1. Mn₂Co₂Al₃In (Fmmm): PBE DOS within ~0.4 eV of EF 0.789 states/eV per atom, spin polarization near the Fermi level -41.20 %, highest spin moment of any atom 1.949 μ_B, mixing energy relative to MnCoAl₂ and MnCoIn₂ in the P4/mmm structure 84.46 meV per atom
2. carbon, B on a lattice site in a sheet, B doping level: 12.5%: HSE06 work function φ 5.56 eV
3. ZnAl₆ (R3̄m), neutral missing Al atom (site 1 of 3), 28-atom simulation cell: LDA DOS within ~0.4 eV of EF 0.393 states/eV per atom
4. Si₂CGe (R3m), neutral missing Ge atom (site 2 of 2), relative to the pure elements, supercell of 32 atoms: PET-OMat-S (machine-learned potential) energy of formation -0.42 eV
5. GaAlNAs (P3m1), (112̄0) surface plane, 7.0-Å-thick slab: LDA CBM depth below vacuum 4.00 eV
6. HfTi7Si8 (Pm), neutral Ti vacancy (site 6 of 7), 32-atom cell, from the pure elements: PBE energy of formation 3.29 eV
7. LiAg (I41/amd), (001) surface, 9.1 Å film: PBE γ_surf 0.68 J/m²
8. clinopyroxene MgGeO3 (C2/c), (001) surface, 10.2 Å film: HSE06 CBM depth below vacuum 3.35 eV